Simulation summary

hcp Au (P63/mmc) was studied in LDA, where its mean density of states in a window of roughly ±0.2 eV centred on EF equals 0.296 states/eV per atom and its average Fermi velocity equals 12.95 10⁵ m/s. cubic Co-Pt compound Co7Pt (Fm-3m) ((001) plane strained biaxially by +3%, remaining dimensions unchanged) was studied in rMGGAC (remark: doubtful: the cells may be in different spin or electronic states, so their differences needn't come from the stated change), where its mean density of states in a window of roughly ±0.2 eV centred on EF equals 0.630 states/eV per atom, its spin polarization around the Fermi energy equals -59.14 % and its largest atomic spin magnetic moment equals 2.023 μB. Within r²SCAN+rVV10, tetragonal LaTeSe2O (P4/nmm) (+0.75% isotropic strain within the (001) plane) is found to have a mean density of states in a window of roughly ±0.2 eV centred on EF of 0.156 states/eV per atom. rhombohedral hafnium titanium chromium nitride HfTi2Cr2N5 (R-3m) was studied in LDA (remark: not the ground state), where its mean density of states in a window of roughly ±0.2 eV centred on EF equals 0.451 states/eV per atom and its largest atomic spin magnetic moment equals 2.219 μB. AlTi2N MAX phase was studied in PBEsol, where its mean density of states in a window of roughly ±0.2 eV centred on EF equals 0.463 states/eV per atom. Within LAK, tetragonal La-Ag-Cd compound La5Ag4Cd (P4/mmm) (+2% isotropic strain within the (001) plane) is found to have a mean density of states in a window of roughly ±0.2 eV centred on EF of 0.994 states/eV per atom. hexagonal W-Ni compound W4Ni3 (P6/mmm) was studied in r²SCAN, where its mean density of states in a window of roughly ±0.2 eV centred on EF equals 1.112 states/eV per atom, its G_Hill equals 61.80 GPa, its Young's modulus (Voigt–Reuss–Hill average) equals 173.4 GPa, its elastic constant C11 equals 383.4 GPa, its elastic constant C12 equals 353.6 GPa and its elastic constant C13 equals 149.2 GPa. rhombohedral zirconium gallium boride Zr2GaB (R-3m) ((11-20) plane strained biaxially by +1%, remaining dimensions unchanged) was studied in MS0, where its mean density of states in a window of roughly ±0.2 eV centred on EF equals 0.471 states/eV per atom and its average Fermi velocity equals 4.673 10⁵ m/s.